Calculated properties

rev-vdW-DF2 predicts that Mo_Nb⁰ in MoNbSe4 (P-6m2) (calculated in a cell of 24 atoms) has a density of states within about 0.4 eV of the Fermi energy of 0.328 states/eV per atom.
DFT-PBEsol predicts that ordered Sc0.25In0.25Al0.5N (P2/m) has an Al–neighbour distance averaged over the 6 closest atoms of 2.082 Å.